{"compound": "underdense amorphous InGaZnO₄ of density 5.53 g/cm³", "system": "O atom (bonded to 3 In at 2.05 to 2.13 Å), melt-quench model no. 3, without defects", "method": "LAK on r2SCAN geometries", "remark": "such values missed their lab check; a learned potential made the glass", "electric quadrupole coupling constant C_Q of the O-17 nucleus [MHz]": 2.86}